DFT results

Formula  Space group  Case  Method  Remark  Result
ZrN  Fm-3m  Cu diffusion via vacancies, substitutional on the Zr site, paired with V_Zr  RPBE on r²SCAN geometries  not checked against measurements; activation energies built on it missed their lab check  migration barrier (in all three dimensions) 2.90 eV; top of the highest hop in which the guest moves (above the lowest guest-vacancy pair) 2.90 eV
Mo2C  Pbcn  interstitial Al diffusion, setting with a shortest and b longest  HSE06 on r²SCAN geometries  not checked against measurements; a hybrid on so coarse a k-mesh is unreliable in a metal  migration barrier (along [001]) 1.02 eV